DFT results

Within DFT-r2SCAN, MoAlSi in Fdd2 is found to have a mean formation energy of a set of vacancies of 2.43 eV. B2 YZn in Pm-3m was studied in DFT-r2SCAN, where its mean formation energy of a set of vacancies equals 1.50 eV. ordered Ti3Ge0.5Si0.5 in #81 was studied in DFT-r2SCAN, where its mean formation energy of a set of vacancies equals 2.48 eV. Within r2SCAN+rVV10, the strontium yttrium silicide SrY3Si4 in #63 is found to have a mean formation energy of a set of vacancies of 1.79 eV.